First-principles data

SevenNet-0 (machine-learned potential) run on monoclinic Co3Pt2Ni3 in Pm, #6, +4.5% [010] uniaxial strain finished: energy relative to the unstrained cell = 13.33 meV/atom, uniaxial stress, positive in tension = 6.712 GPa